vdW-DF run on PtCu3 (Pm-3m), -1% biaxial strain in the (110) plane finished: computed band gap = 0.00 eV [experiment: unstrained PtCu3 (ordered L1_2, Pm-3m): band gap = 0 eV (metallic, no gap)]
LDA run on triclinic Cu2CdSiSeS3 (P1) finished: computed band gap = 1.22 eV
r2SCAN run on orthorhombic ordered Sn0.75Ge0.25O2 (Immm), -0.8% biaxial strain in the (001) plane finished: computed band gap = 1.90 eV
BLYP run on monoclinic La3YAu4Ge4 (C2/m) finished: computed band gap = 0.00 eV
HSE06 run on monoclinic Sr2YScAg4Zn4 (C2/m), +2.25% shear strain between [001] and [010] finished: computed band gap = 0.00 eV
HSE12s run on orthorhombic InAu2Al2P5 (C2221) finished: computed band gap = 0.00 eV
HSE06 run on monoclinic SrTaH7 (P21/m), at 12 GPa finished: computed band gap = 1.76 eV
MS-B86bl run on trigonal Sn9Si2C (P3m1), -2.4% uniaxial strain along [1-100] finished: computed band gap = 0.00 eV
mBEEF run on orthorhombic TiTaIrNi5 (Pmm2), -1.5% biaxial strain in the (010) plane finished: computed band gap = 0.00 eV
PBEsol run on orthorhombic HfMoZr2Si4 (Pmmm) finished: computed band gap = 0.00 eV
rVV10 run on triclinic C5H4As2O3Se2 (P-1), at 2 GPa finished: computed band gap = 0.89 eV
HSE06 run on tetragonal Rb2CsNbO4 (I-42m), +3% shear strain between [001] and [100] finished: computed band gap = 4.98 eV
HSE06 run on orthorhombic ordered SrSe0.25Te0.75 (Cmmm), +2.4% uniaxial strain along [100] finished: computed band gap = 2.42 eV
OFR2 run on SnSeTe (C2/m) finished: computed band gap = 0.00 eV
PBEsol run on trigonal InCdGaF6 (P312) finished: computed band gap = 2.26 eV
HSE06+D3 run on XeF4 (I4/m), at 8 GPa finished: computed band gap = 4.76 eV
r2SCAN run on rhombohedral Mg4RhPd2Ag (R-3m), on the lattice of Mg4RhNi2Ag finished: computed band gap = 0.00 eV
HSE06 run on tetragonal ordered SrCoGe0.5Si0.5 (P4mm), on the lattice of Sr2Rh2GeSi finished: computed band gap = 0.00 eV
optB86b-vdW run on triclinic C4H4GaI3N2 (P-1), -1.2% biaxial strain in the (010) plane finished: computed band gap = 2.14 eV
B3LYP run on trigonal NaFeAlH6 (P312), +1.5% biaxial strain in the (0001) plane finished: computed band gap = 3.44 eV
HSE06 run on Ir2RhTe8 (P-1) finished: computed band gap = 0.00 eV
r2SCAN0 run on monoclinic C7H5P (Pc), +1% uniaxial strain along [010] (remark: doubtful: the cell may not be fully relaxed) finished: computed band gap = 4.61 eV
HSE06+D3 run on triclinic C34H54Se2 (P-1) finished: computed band gap = 3.46 eV
PBEsol run on orthorhombic CuCo5 (Cmmm), +1.5% biaxial strain in the (100) plane finished: computed band gap = 0.00 eV